With RPBE on rescaled r2SCAN geometries, we obtain for the V_Si–C complex in RuSi (space group Pm-3m) (remark: not checked against measurements) a log₁₀ c_v for 50% C trapping at 100 °C (c_v in vacancies per host atom) of -12.5, a log₁₀ c_v for 50% C trapping at 400 °C (c_v in vacancies per host atom) of -7.2 and a log₁₀ c_v for 50% C trapping at 800 °C (c_v in vacancies per host atom) of -4.8.

With PBEsol on rescaled r2SCAN geometries, we obtain for the V_Si–C complex in TiSi2 (space group Fddd) (remark: not checked against measurements) a log₁₀ c_v for 50% C trapping at 100 °C (c_v in vacancies per host atom) of -19.9, a log₁₀ c_v for 50% C trapping at 400 °C (c_v in vacancies per host atom) of -11.2 and a log₁₀ c_v for 50% C trapping at 800 °C (c_v in vacancies per host atom) of -7.2.

With PBEsol on rescaled r2SCAN geometries, we obtain for the V_Ni–C complex in Al3Ni2 (space group P-3m1) (remark: not checked against measurements) a log₁₀ c_v for 50% C trapping at 100 °C (c_v in vacancies per host atom) of -14.6, a log₁₀ c_v for 50% C trapping at 400 °C (c_v in vacancies per host atom) of -8.3 and a log₁₀ c_v for 50% C trapping at 800 °C (c_v in vacancies per host atom) of -5.4.